Computed values

- Cd2 S5 Te1 Zn4 (space group P3, trigonal): PET-OMAD-S (machine-learned potential) shear modulus (Hill average) 25.33 GPa, Young's modulus (Hill average) 67.22 GPa, elastic constant C11 100.6 GPa, elastic constant C12 50.92 GPa, elastic constant C13 40.53 GPa, elastic constant C33 118.0 GPa
- In1 S1 Sb1 Te2 (space group Imm2, orthorhombic): SevenNet-l3i5 (machine-learned potential) formation energy -0.1 eV/atom
- Mg3Cu2Zn2P4 (space group P-3m1), -0.8% uniaxial strain along [11-20]: MVS density of states within about 0.4 eV of the Fermi level 0.037 states/eV per atom
- Rh1 V1 (space group P4/mmm, tetragonal): r2SCAN meta-GGA density of states within about 0.2 eV of the Fermi level 1.037 states/eV per atom, mean Fermi velocity 4.554 10⁵ m/s, shear modulus (Hill average) 100.5 GPa, Young's modulus (Hill average) 266.4 GPa, elastic constant C11 443.6 GPa, elastic constant C12 128.8 GPa
- pyrite-type GeN2, uniaxial [111] strain of -3%: DFT (PBEsol) (remark: doubtful) electron effective mass 0.48 m_e
- C4 Nb1 W2 Zr1 (space group Imma, orthorhombic), Imma ordered phase, 46% dissimilar pairs: r2SCAN meta-GGA density of states within about 0.4 eV of the Fermi level 0.338 states/eV per atom, energy relative to the P2/m order -0.520 meV/atom
- Al1 Ta2 V3 (space group P4/mmm, tetragonal): DFT (PBEsol) bulk modulus 178 GPa
- S1 Se7 Sn3 Ti1 (space group Pm, monoclinic): r²SCAN+rVV10 density of states within about 0.4 eV of the Fermi level 0.290 states/eV per atom
- LaY2RhPd2Sn3 (space group Amm2): r2SCAN meta-GGA lattice constant a 4.018 Å, lattice constant b 13.14 Å, lattice constant c 7.593 Å, density 8.191 g/cm³, mean distance to the nearest neighbour 2.870 Å
- Pb3 Te5 Zn2 (space group R-3m, rhombohedral): PET-OMat-S (machine-learned potential) formation energy -0.3 eV/atom
- Fe1 Zn1 (space group P4/mmm, tetragonal): PBEsol+DMFT largest lasting moment of a d shell in the paramagnet 1.874 μB, largest instantaneous moment of a d shell 2.313 μB
- Ge1 Hf1 O8 Sn2 (space group Cmmm, orthorhombic): MS2 theoretical smallest direct gap 2.173 eV
- Ru1 V2 (space group P-3m1, trigonal): r2SCAN meta-GGA density of states within about 0.2 eV of the Fermi level 0.522 states/eV per atom, shear modulus (Hill average) 115.6 GPa, Young's modulus (Hill average) 301.0 GPa, elastic constant C11 398.5 GPa, elastic constant C12 171.1 GPa, elastic constant C13 191.5 GPa
- Bi1 In1 Te1 (space group Pnma, orthorhombic): PET-OMat-S (machine-learned potential) (remark: doubtful: it relaxed to a cell whose proportions differ from the given one's by over 8%) shear modulus (Hill average) 11.14 GPa, Young's modulus (Hill average) 27.52 GPa, Poisson's ratio (Hill average) 0.235, longitudinal speed of sound in a polycrystal 2.183 km/s, transverse speed of sound in a polycrystal 1.284 km/s, elastic Debye temperature 127.2 K
- Br3 In1 K1 (space group R3, rhombohedral), at the lattice parameters of KInCl3: r²SCAN+D3(BJ) electron effective mass 0.42 m_e
- Pt1 V8 (space group I4/mmm, tetragonal): DFT (PBEsol) elastic constant C33 302.8 GPa, elastic constant C44 63.11 GPa, Poisson's ratio (Hill average) 0.347, longitudinal speed of sound in a polycrystal 6.086 km/s, transverse speed of sound in a polycrystal 2.946 km/s, elastic Debye temperature 418.2 K
- Lu2Bi4O9 (space group C2), on the lattice of La2Bi4O9: r2SCAN meta-GGA electron effective mass 0.75 m_e
- In1 N6 Sc4 Y1 (space group P3m1, trigonal): GW (G0W0 from HSE06) theoretical smallest direct gap 2.338 eV
- Ba1 Mg1 Te2 (space group P4/mmm, tetragonal): HSE06 hybrid DFT formation energy -1.2 eV/atom
- Pd2 Ti1 (space group I4/mmm, tetragonal), 5 GPa: SCAN density of states within about 0.2 eV of the Fermi level 0.638 states/eV per atom, mean Fermi velocity 3.420 10⁵ m/s
- Ag1 Cl6 Mo1 (space group R-3, rhombohedral), uniaxially strained by +2% along [1-100], zero transverse strain: HISS largest spin moment on one atom 0.805 μB
- Mo2 Nb1 O6 (space group P42/mnm, tetragonal): PBEsol+DMFT largest lasting moment of a d shell in the paramagnet 0.355 μB, largest instantaneous moment of a d shell 1.677 μB, mass enhancement of the quasiparticles 1.515
- Ba1 Bi1 F6 (space group R-3m, rhombohedral): optB88-vdW volume 17 Å³/atom
- As3 Mo2 (space group C2/m, monoclinic), uniaxial [001] strain of +1%: DFT (PBEsol) density of states within about 0.2 eV of the Fermi level 0.397 states/eV per atom, energy relative to the unstrained cell 0.941 meV/atom, uniaxial stress, positive in tension 1.758 GPa
- Ba3 O5 Pb1 (space group P-43m, cubic): MACE-MPA-0 (machine-learned potential) volume 22 Å³/atom
- BaCa3Sn2Sb4 (space group C2), at 4 GPa: r2SCAN meta-GGA longest distance from Ca to its first shell of neighbours 3.439 Å, change in volume -7.736 %
- Mo3 Re1 Sn4 W4 (space group Amm2, orthorhombic), biaxial ε∥ = -1.5%, (100) plane: PET-MAD-S 1.6 (machine-learned potential) volume 18 Å³/atom
- C15 UIr2: r2SCAN meta-GGA magnetic moment 0.7 μB/atom
- ZnPo (space group P63mc), +3% biaxial strain in the (0001) plane: r2SCAN meta-GGA (remark: doubtful: the gap is so narrow that the bands may be crossed or inverted) theoretical smallest direct gap 0.099 eV
- C10H8N2 (space group P21/c, monoclinic), 1.5 GPa: HSE06+BSE binding energy of the lowest direct exciton 1.112 eV, energy of the lowest bright exciton 2.924 eV, refractive index at 589 nm with excitons 1.997
- InSeS (space group C2/m): rVV10 hole mass (harmonic mean over directions) 0.411 m_e, shear modulus (Hill average) 21.30 GPa, Young's modulus (Hill average) 55.15 GPa, Poisson's ratio (Hill average) 0.294
- Li1 Nb13 O33 (space group C2/m, monoclinic), shear strain of +1.5% between the [100] and [010] directions: HSE06 hybrid DFT (remark: doubtful: the cells may differ in a second way, such as a distortion that only some of them made, so their differences needn't come from the stated change) electron effective mass 0.84 m_e